Simulation summary

Q: What does r²SCAN give for a Ga atom (bonded to 4 O at 1.83 to 1.90 Å) (the 2nd highest in coupling of 3 such) in amorphous Ga-Zn oxide (Ga:Zn = 5:1) (defect-free, quenched sample 7) (remark: such values missed their lab check; a learned potential made the glass)?
A: The nuclear quadrupole coupling constant C_Q of ⁷¹Ga is -13.0 MHz and the EFG asymmetry parameter η is 0.69.

Q: What does HSE06 on r2SCAN geometries give for a Ga atom (bonded to 4 O at 1.83 to 1.91 Å) in amorphous In-Ga-Zn-O (In:Ga:Zn = 2:3:1) (defect-free, quenched sample 8) (remark: such values missed their lab check; a learned potential made the glass; the sign means little, as η is near 1)?
A: The nuclear quadrupole coupling constant C_Q of ⁷¹Ga is 16.5 MHz.

Task: estimate the LAK on r2SCAN geometries result for a Ga atom (bonded to 4 O; 3.50 Å from the defect) at interstitial H (charge -1; as H on metal; nearest metals Ga at 1.7 Å, Ga at 1.8 Å, Ga at 2.7 Å, Ga at 3.2 Å and Ga at 3.2 Å) in a-InGaO (In:Ga = 1:5) (remark: such values missed their lab check; a learned potential made the glass; usually not the lowest form at this charge).
Answer: nuclear quadrupole coupling constant C_Q of ⁷¹Ga 18.2 MHz

Q: What does LAK on r2SCAN geometries give for a Ga atom (bonded to 5 O; 3.58 Å from the defect) at interstitial H (charge -1; as H on metal; nearest metals In at 1.8 Å, Ga at 2.0 Å, Zn at 2.0 Å, Ga at 2.8 Å and Ga at 3.1 Å) in amorphous In-Ga-Zn-O (In:Ga:Zn = 3:2:1) (remark: such values missed their lab check; a learned potential made the glass; usually not the lowest form at this charge)?
A: The nuclear quadrupole coupling constant C_Q of ⁷¹Ga is 22.1 MHz.

Q: What does HSE06 on r2SCAN geometries give for a Ga atom (bonded to 5 O at 1.83 to 2.01 Å) in amorphous form of Ga2O3 (defect-free, quenched sample 5) (remark: such values missed their lab check; a learned potential made the glass)?
A: The nuclear quadrupole coupling constant C_Q of ⁷¹Ga is -9.1 MHz.

Task: estimate the r²SCAN result for a Ga atom (bonded to 4 O at 1.82 to 1.88 Å) in a-GaZnO (Ga:Zn = 1:2) (defect-free, quenched sample 5) (remark: such values missed their lab check; a learned potential made the glass).
Answer: nuclear quadrupole coupling constant C_Q of ⁷¹Ga 13.1 MHz and EFG asymmetry parameter η 0.71

Q: What does LAK on r2SCAN geometries give for a Ga atom (bonded to 4 O; 3.58 Å from the defect) at an O vacancy (charge +2; the missing O was bonded to 2 In and 1 Ga; nearest metals In at 2.1 Å, In at 2.7 Å, Ga at 3.0 Å, Ga at 3.0 Å and Ga at 3.2 Å) in a-InGaO (In:Ga = 1:1) (remark: such values missed their lab check; a learned potential made the glass; includes a lasting rearrangement of the glass)?
A: The nuclear quadrupole coupling constant C_Q of ⁷¹Ga is -16.5 MHz.

Task: estimate the r²SCAN result for a Ga atom (bonded to 4 O; 3.26 Å from the defect) at an O vacancy (charge 0; the missing O was bonded to 4 Zn; nearest metals Zn at 1.8 Å, Zn at 1.8 Å, Zn at 1.9 Å, Zn at 3.0 Å and Ga at 3.3 Å) in a-GaZnO (Ga:Zn = 1:1) (remark: such values missed their lab check; a learned potential made the glass).
Answer: nuclear quadrupole coupling constant C_Q of ⁷¹Ga -9.8 MHz and EFG asymmetry parameter η 0.81

Task: estimate the HSE06 on r2SCAN geometries result for a Ga atom (bonded to 4 O at 1.80 to 1.88 Å) in a-GaZnO (Ga:Zn = 2:1) (defect-free, quenched sample 3) (remark: such values missed their lab check; a learned potential made the glass).
Answer: nuclear quadrupole coupling constant C_Q of ⁷¹Ga -18.2 MHz

Task: estimate the r²SCAN result for a Ga atom (with a share of the trapped electrons; neighbours O at 1.93, 1.94 and 2.00 Å; nearest metal In at 2.66 Å; 2.24 Å from the defect) at an O vacancy holding one H (charge -1; as H on metal; the missing O was bonded to 2 In and 1 Ga; nearest metals In at 2.0 Å, Ga at 2.2 Å, In at 2.3 Å, In at 3.4 Å and Ga at 3.6 Å) in amorphous In-Ga-Zn-O (In:Ga:Zn = 3:1:1) (remark: such values missed their lab check; a learned potential made the glass; metals trap two of the electrons, and in HSE06 such forms are almost never as stable as charge +1).
Answer: nuclear quadrupole coupling constant C_Q of ⁷¹Ga 15.4 MHz and EFG asymmetry parameter η 0.28

Q: What does r²SCAN give for a Ga atom (bonded to 4 O at 1.87 to 1.92 Å) in amorphous In-Ga-Zn oxide (In:Ga:Zn = 1:3:2) (defect-free, quenched sample 8) (remark: such values missed their lab check; a learned potential made the glass)?
A: The nuclear quadrupole coupling constant C_Q of ⁷¹Ga is 40.1 MHz and the EFG asymmetry parameter η is 0.36.

Task: estimate the LAK on r2SCAN geometries result for a Ga atom (bonded to 5 O; to 4 O without the defect; 3.69 Å from the defect) at interstitial H (charge -1; as a hydroxyl; nearest metals Zn at 2.3 Å, In at 2.5 Å, Zn at 2.6 Å, In at 2.8 Å and In at 2.8 Å) in amorphous In-Ga-Zn oxide (In:Ga:Zn = 2:1:3) (remark: such values missed their lab check; a learned potential made the glass; it may ionize in a larger cell; metals trap two of the electrons, and in HSE06 such forms are almost never as stable as charge +1).
Answer: nuclear quadrupole coupling constant C_Q of ⁷¹Ga 13.8 MHz

Task: estimate the HSE06 on r2SCAN geometries result for a Ga atom (bonded to 4 O at 1.82 to 2.00 Å) in amorphous In-Ga oxide (In:Ga = 2:1) (defect-free, quenched sample 6) (remark: such values missed their lab check; a learned potential made the glass).
Answer: nuclear quadrupole coupling constant C_Q of ⁷¹Ga -33.3 MHz

Q: What does HSE06 on r2SCAN geometries give for a Ga atom (bonded to 5 O at 1.86 to 2.08 Å) in amorphous In-Ga-Zn oxide (In:Ga:Zn = 1:2:1) (defect-free, quenched sample 5) (remark: such values missed their lab check; a learned potential made the glass)?
A: The nuclear quadrupole coupling constant C_Q of ⁷¹Ga is -16.3 MHz.

Q: What does r²SCAN give for a Ga atom (bonded to 4 O; 3.41 Å from the defect) at interstitial H (charge +1; as a hydroxyl; nearest metals Ga at 2.4 Å, Ga at 2.4 Å, Ga at 2.8 Å, Zn at 3.0 Å and Ga at 3.1 Å) in amorphous In-Ga-Zn-O (In:Ga:Zn = 1:4:1) (remark: such values missed their lab check; a learned potential made the glass)?
A: The nuclear quadrupole coupling constant C_Q of ⁷¹Ga is 21.6 MHz and the EFG asymmetry parameter η is 0.62.

Q: What does HSE06 on r2SCAN geometries give for a Ga atom (bonded to 4 O; 2.01 Å from the defect) at an O vacancy (charge +2; the missing O was bonded to 2 In and 2 Ga; nearest metals Ga at 2.0 Å, Ga at 2.1 Å, In at 2.6 Å, In at 2.7 Å and In at 3.6 Å) in a-InGaO (In:Ga = 3:1) (remark: such values missed their lab check; a learned potential made the glass; the sign means little, as η is near 1)?
A: The nuclear quadrupole coupling constant C_Q of ⁷¹Ga is -17.1 MHz.